First-principles data

1. tetragonal WSi₂ (tungsten disilicide) (space group I4/mmm), C11b structure, in tension along [001], other stresses relaxed: DFT-r2SCAN frequency of the softest non-translational phonon mode in a small supercell under 5% tensile strain (negative values denote imaginary modes) 3.41 THz, frequency of the softest non-translational phonon mode in a small supercell under 7.5% tensile strain (negative values denote imaginary modes) 2.22 THz
2. α-cristobalite SiO2(101) with 4.9 single silanols per nm², reaction O-Si(SiCl3)Cl2* + H2O + H2O → O-Si(SiCl3)Cl(OH)* + HCl + H2O (co-reactant's ligand exchange; following O-H* + Si2Cl6 → O-Si(SiCl3)Cl2* + HCl; the grafted Si is bonded to one O of the surface; SiCl3 = trichlorosilyl), 1.63 nm² cell: HSE06-D3(BJ)//r2SCAN+rVV10 (remark: not checked against measurements) co-adsorption energy of both molecules before reaction, negative if bound -1.15 eV, overall reaction energy, from separated reactants to separated products 0.14 eV, E_rxn at the most stable site found (separated products vs. separated reactants) -0.22 eV, reaction energy from separated reactants to adsorbed products, before desorption -0.64 eV, energy required to desorb both gaseous products 0.79 eV
3. W (110), bare, reaction Hf(OiPr)4 → C12H27HfO4* + H* (by C-H scission; Hf(OiPr)4 = tetraisopropoxohafnium) at a full inhibitor layer of butanethiol (bound by BuSH → C4H9* + S* + ½ H2; 2.7 per nm²), 1.48 nm² cell: optB88-vdW//r2SCAN+rVV10 (remark: not checked against measurements; an unconfirmed saddle; its electronic state is in doubt) transition-state energy relative to the adsorbed state 1.39 eV
4. H abstraction from HCOOH* to give HCOO* and H* on Ru(0001) bearing 1.3 PhEt per nm², 1.59 nm² cell, PhEt: ethylbenzene: r2SCAN+rVV10//rev-vdW-DF2 (remark: the same calculation in rev-vdW-DF2 missed its lab check on clean surfaces' barriers; the clean surface's cell may differ in width) ETS(covered) − ETS(clean), both relative to the gas phase 0.01 eV
5. one Ru interstitial in hydrogenated amorphous silicon carbide, a-SiC:H, at 42% H, mean over cells' lowest sites: DFT-r2SCAN (remark: not checked against measurements; the glass is a bond-switching model) trap level Et − Ev (+/0) 0.06 eV, trap level Et − Ev (0/-) 2.20 eV
6. AuCu3-type YTl₃ (space group Pm-3m), r2SCAN structure: PBEsol + Boltzmann transport with a constant relaxation time (remark: the same calculation in r2SCAN missed its lab check on Hall coefficients for a constant mean free path; the mean Hall coefficient's sign depends on the scattering that is assumed) ordinary low-field Hall coefficient RH at 295 K (negative for electrons) -2.88 ×10⁻¹⁰ m³/C
7. V_N defect in the interface region of Al₂O₃ on Al₀.₂₅Ga₀.₇₅N(0001), 1.5 Å into the Al0.25Ga0.75N from interface 1, the Ga face, (0001), of Al0.25Ga0.75N against Al2O3, at a site bonded to 1 Al + 3 Ga: TASK (remark: one site in one model; the defect moves or rebonds away from this site; not converged with the cell's size; the same calculation in HSE06 missed its lab check) Fermi level position above the Al₀.₂₅Ga₀.₇₅N VBM where the stable charge state changes between +3 and +1 1.16 eV
8. non-crystalline Ga₂O₃, O atom (neighbours Ga at 1.89 Å (which has 4 O), Ga at 1.89 Å (4 O), Ga at 1.90 Å (3 O); 5.6 Å from the defect) at an O vacancy holding one H (charge 0; as H on metal; the missing O was bonded to 3 Ga; nearest metals Ga at 1.7 Å, Ga at 1.8 Å, Ga at 2.4 Å, Ga at 3.0 Å and Ga at 3.2 Å): LAK on r2SCAN geometries (remark: a learned potential made the glass; this form is never the stable one in HSE06) s-channel spin population in the atom's projector augmented-wave sphere 0.012 electrons, atomic p spin population (PAW sphere) 0.113 electrons
9. the reaction Al(CH3)I* → AlI* + CH3* on Al-terminated Al3Ta(110): harmonic transition-state theory on rev-vdW-DF2 (remark: this method missed its lab check on barriers; the surface itself rearranges; the saddle has no imaginary mode on a rigid slab) log10 of the reverse rate coefficient in s⁻¹ per surface site at 300 °C, for unit coverages of the reacting species 10.2
10. reactant complex of the gas-phase reaction HfCp2Cl2 + HOSiH2OSiH2OH → Hf(OSiH2OSiH2OH)Cp2Cl + HCl, singlet; path: proton relay through the neighboring OH; second reactant: a molecular model of a pair of neighbouring silanols; surface modeled: silica: ωB97M-V//ωB97X-D3(BJ) (remark: not checked against measurements) relative enthalpy at 298 K (vs. separated reactants) -46.0 kJ/mol
11. a-InGaZnO₄ cooled at a rate of 3 × 10¹² K/s, Ga atom (bonded to 4 O at 1.82 to 1.90 Å), defect-free, quenched sample 8: HSE06 on r2SCAN geometries (remark: such values missed their lab check; a learned potential made the glass) NQCC C_Q for Ga-71 14.1 MHz
12. a-In–Ga–Zn–O with cation ratio In:Ga:Zn = 1:2:1, O atom (bonded to 2 In and 1 Ga at 1.81 to 2.12 Å), defect-free, quenched sample 1: LAK on r2SCAN geometries (remark: such values missed their lab check; a learned potential made the glass) C_Q(¹⁷O) 3.91 MHz